Simulation summary

Crystal, Case, Method, Remark, Result
hydrogen-passivated Si(100)-2×1 surface with a single H on every dimer atom, "Ni atom (in C8H18N2Ni; bonded to H and 2 N, and to 2 Si of the surface) of the adsorbed product of the step Si-H* + Ni(iPr-amd)2 → Si-Ni(iPr-amd)* + HiPr-amd (iPr-amd = N,N'-diisopropylacetamidinato), surface coverage 0.85 nm⁻²", HSE06 ΔSCF on r2SCAN+rVV10 geometries, not checked against measurements; the product may have lower forms; less sure for a transition metal in a compound, core-level Ni 2p3/2 binding-energy shift (relative to Ni bonded to 4 C in gaseous Ni(CO)4) -3.52 eV
fluorinated m-HfO2(001) with 7.6 bridging F/nm², "surface O atom (bonded to 2 Hf, and to Hf of the adsorbate; 0.2 Å below the adsorbate-free surface's top heavy atom) beside intact adsorbed Hf(NMe2)4, surface coverage 0.95 nm⁻²", r2SCAN+rVV10, "one of several forms of this termination; the surface is metastable, as it has a lower form", shortest bond length O-Hf 2.03 Å; longest bond length O-Hf 2.07 Å; bond length O-Hf (to the adsorbate) 2.16 Å